DFT results

r2SCAN meta-GGA run on Sc3Ag2In (space group P4/mmm) finished: lowest optical phonon at the zone centre (negative if imaginary) = 74.75 cm⁻¹
PET-OMAD-S+D3(BJ) (machine-learned potential) run on AlInSe3 (space group R3m) finished: lowest optical phonon at the zone centre (negative if imaginary) = 25.63 cm⁻¹
DFT (PBEsol) run on K2HgCl4 (space group C2/m) finished: lowest optical phonon at the zone centre (negative if imaginary) = 31.96 cm⁻¹, mean electronic relative permittivity = 3.155, long-wavelength refractive index (mean over directions) = 1.776
PET-OMat-S (machine-learned potential) run on Fe7Ir (space group P4/mmm) finished: lowest optical phonon at the zone centre (negative if imaginary) = 137.1 cm⁻¹
HSE06 hybrid DFT run on ScNi2 (space group Fd-3m) finished: lowest optical phonon at the zone centre (negative if imaginary) = 97.29 cm⁻¹
MACE-MPA-0 (machine-learned potential) run on NbWRuNi5 (space group Pmm2) finished: lowest optical phonon at the zone centre (negative if imaginary) = 109.5 cm⁻¹
PET-OMat-S (machine-learned potential) run on Hf3Zr3AgSb2 (space group P-62m) finished: lowest optical phonon at the zone centre (negative if imaginary) = 82.96 cm⁻¹
DFT (PBEsol) run on Sc3Pd2Sn4 (space group P-6) finished: lowest optical phonon at the zone centre (negative if imaginary) = 42.79 cm⁻¹
PET-OMAD-S (machine-learned potential) run on AgSbSeS (space group R3m) finished: lowest optical phonon at the zone centre (negative if imaginary) = 69.24 cm⁻¹
DFT (PBEsol) run on MnAu3In (space group P21/m) finished: lowest optical phonon at the zone centre (negative if imaginary) = 38.20 cm⁻¹
SevenNet-l3i5 (machine-learned potential) run on NbRu3O8 (space group C2/m) finished: lowest optical phonon at the zone centre (negative if imaginary) = 77.74 cm⁻¹
PET-OMat-S (machine-learned potential) run on Au3AgSn3 (space group Cm) finished: lowest optical phonon at the zone centre (negative if imaginary) = 32.10 cm⁻¹